First-principles data

O interstitial in amorphous InGaZnO4 (cooling rate 3 K/ps), site forming a peroxide in charge state 0, one O bonded to Ga (1.92 Å) and In (2.22 Å), the other to Ga (1.94 Å) and In (2.14 Å) by r²SCAN (remark: a learned potential made the glass; not checked against measurements, and a related check on crystals missed; the RPA puts such levels lower in energy; one site in one model) → (0/2−) level's depth below the conduction band minimum 0.48 eV